{"compound": "Y3MgZn", "space_group": "Cmcm", "method": "r2SCAN", "mean Bader charge on yttrium atoms [e]": 0.94, "mean Bader charge on magnesium atoms [e]": -0.69, "mean Bader charge on zinc atoms [e]": -1.97}
{"compound": "Sr3EuZr4O12", "space_group": "Pm", "method": "r2SCAN", "energy offset ΔE to the next same-spin valence band [eV]": 0.00}
{"compound": "Y3Zn8", "space_group": "Immm", "method": "r2SCAN", "product of resistivity and electron mean free path along the least favourable axis [×10⁻¹⁶ Ω m²]": 15.5}
{"compound": "HfCo4Si2", "space_group": "P4_2/mnm", "method": "r2SCAN", "product of resistivity and electron mean free path along the least favourable axis [×10⁻¹⁶ Ω m²]": 15.2, "spin polarization P of the electric current [%]": 59}